Crystal, Space group, System, Functional, Work function Φ [eV]
Ti4MnGa3, "P4/mmm, No. 123", (201) slab, r²SCAN, 4.45